CrCaP [Pnma] by r2SCAN meta-GGA => average volume per atom 19 Å³ per atom
Fe2NaCsO4 [P21] by GGA-PBE => mass density 4.04 g/cm^3, formation energy with respect to competing phases 29 meV atom⁻¹, cohesive energy per atom 4.49 eV/atom
NiZrF6 [Fm-3m] by r2SCAN+U => E_f -3.4 eV/atom
RuFeCa2B2 [P-4m2] by r2SCAN+rVV10 => E_f -0.2 eV/atom
Be2ScF7 [C2] by r2SCAN meta-GGA => average volume per atom 12 Å³ per atom
(PH4)(HF2) [P-421m], compare: mixture by GGA-PBEsol => PBEsol equilibrium volume 9.20 Å³ per atom, E_f (PBEsol) -0.842 eV/atom
Sn3TlSrCs3 [C2/m] by r2SCAN meta-GGA => net spin moment 0.0 Bohr magnetons per atom
Mo3ScBa4F20 [P-1] by r2SCAN+U => E_f -3.6 eV/atom
Ir11Sc4B5 [P4/m] by GGA-PBE => E_f -0.7 eV/atom
YScB2O6 [R-3] by r2SCAN meta-GGA => computed E_g 5.2 eV
VTaYLuO8 [I-4], gap: HSE06, wavelength: 589, thickness: 500 by an independent-particle absorption spectrum (r2SCAN, shifted to HSE06's gap) => ν_d 30.4
ReRu2Rh2Ir3 [Cmmm] by GGA-PBE => E_f -0.1 eV/atom
MoNaS2 [F-43m] by r2SCAN meta-GGA => mass density 4.52 g/cm^3, cohesive energy per atom 4.14 eV/atom
Cr2VO7 [P-1] by r2SCAN+U => volume expansion upon Li insertion -0.9 %, V_avg for Li intercalation 3.21 V, avg. E_bind of interstitial Li 3.21 eV/atom, lithium atoms accommodated per host formula unit 1, energy above competing phases after full Li insertion 70 meV atom⁻¹
FeTiP [Pnma], double counting: fixed, kelvin: 600 by PBEsol+DMFT at 600 K with a fixed double counting, paramagnetic => E_g (DMFT, paramagnetic) 0.0 eV, DMFT mass enhancement 1.3, DMFT electronic specific heat coefficient per formula unit 9.6 mJ/(mol K²), max. long-lived local moment m_z (DMFT, PM phase) 0.3 μ_B, largest equal-time local moment ⟨m_z²⟩^(1/2) from dynamical mean-field theory (DMFT) 1.71 μ_B
α-Fe2O3 by r2SCAN+U fit to orders => magnon bandwidth W from a fit to the energies of magnetic configurations 110 meV, Curie-Weiss temperature from energy mapping -1040 K, spin-wave speed c from a spin model fitted to the energies of magnetic orderings 33.3 km/s, MFA antiferromagnetic transition temperature T_N by energy-mapping analysis 1023 K [experiment: Curie-Weiss temperature = -2940 K (hematite)]
Co3LiO5 [P-1] by r2SCAN+U => E_f -1.4 eV/atom
ilmenite-type BiNaO3 by r2SCAN meta-GGA => average discharge voltage to a 1.5 V cutoff vs. Li metal 2.04 V, specific capacity for lithium down to 1.5 V 574 mAh/g, volumetric change when discharged against lithium to a 1.5 V cut-off 79 %
Co16W6Si7 [Fm-3m] by r2SCAN meta-GGA => average volume per atom 11 Å³ per atom
CoLiGe [P4/nmm] by r2SCAN meta-GGA => mass density 5.25 g/cm^3, formation energy with respect to competing phases -4 meV atom⁻¹, cohesive energy per atom 3.62 eV/atom, N(E_F) 0.28 per eV per atom
Nb2EuCsO7 [Pmm2] by r2SCAN meta-GGA => average volume per atom 16 Å³ per atom
alpha-AlLiO2 by PBE0 => net spin moment 0.0 Bohr magnetons per atom
SnSc2F8 [Cmc21] by r2SCAN+rVV10 => E_f -3.7 eV/atom
Ni2MnBr6 [P-31m] by r2SCAN+U (remark: the magnetic order is undecided) => maximum local magnetic moment 4.55 μ_B, magnetic polarization J 0.00 T, E(lowest non-FM order) − E(FM) -3 meV per magnetic atom
TiP2O6 [P21/c] by r2SCAN+rVV10 => E_f -2.6 eV/atom
MnLi2CsO4 [R3m] by r2SCAN+U => average volume per atom 16 Å³ per atom
PdSeS [Pca21] by r2SCAN+rVV10 => average volume per atom 21 Å³ per atom
Gd-124 (Cu4GdBa2O8) by r2SCAN meta-GGA => net spin moment 0.5 Bohr magnetons per atom
CuOHF [P21/c] by constrained RPA (on PBEsol's bands without spin) => ratio (cost of electron transfer between two ions)/(orbital broadening by hopping) 2.80, U/W (cRPA, frontier d bands) 2.96, cRPA Hubbard U for the frontier d bands 2.9 eV
Au2RhFe2 [I4/mmm] by r2SCAN meta-GGA => E_f 0.0 eV/atom
Sr2GeS4 [P21] by HSE06 hybrid DFT => computed E_g 3.7 eV
V2ZrB6 [P6/mmm] by r2SCAN meta-GGA => average volume per atom 9 Å³ per atom